With DFT (PBEsol), we obtain for Ti<sub>2</sub>NbMo<sub>3</sub> (Cmmm, orthorhombic) ((001) biaxial strain, ε = +1.2%) a cell volume per atom of 15.9 Å^3/atom.
With DFT (r2SCAN), we obtain for a sheet of HfTiS2Se2 an electron affinity (EA) of 5.51 eV.
With PBE+D4, we obtain for Ga3SbAs2 (P3m1) a cell volume per atom of 24.9 Å^3/atom.
With DFT (PBEsol), we obtain for HfSnS<sub>4</sub> (P-4m2, tetragonal) a ρ<sub>calc</sub> of 5.657 g/cm^3, an average nearest-neighbor distance of 2.497 angstrom, a lattice constant a of 4.323 angstrom, a c-axis lattice parameter of 6.683 angstrom and an average S-site bond length (2 nearest neighbors) of 2.497 angstrom.
With rVV10, we obtain for Ge<sub>2</sub>C<sub>3</sub> (R3m, rhombohedral) ((0001) plane strained biaxially by -3%, remaining dimensions unchanged) a strain energy E<sub>s</sub> of 24.62 meV per atom and an average in-plane stress (tensile positive) of -12.46 GPa.
With PBE+D3(BJ), we obtain for PdPt<sub>3</sub>Te<sub>4</sub> (Cm, monoclinic) a lattice constant a of 13.21 angstrom, a cell parameter along the b axis of 3.979 angstrom, a c-axis lattice parameter of 6.870 angstrom, a ρ<sub>calc</sub> of 11.22 g/cm^3, an average nearest-neighbor distance of 2.604 angstrom and a β angle of the conventional unit cell of 99.98 degrees.
Calculations on ZrVN2 (R-3m) (on the lattice of ZrTiN2) with DFT (PBEsol) yield a calculated band gap of 0.00 eV.
Calculations on MoNbSe<sub>4</sub> (P-6m2, hexagonal) ((0001) biaxial strain, ε = +1.6%) with r²SCAN+rVV10 yield a D(E) averaged from about 0.2 eV below to about 0.2 eV above E<sub>F</sub> of 0.458 states/eV per atom.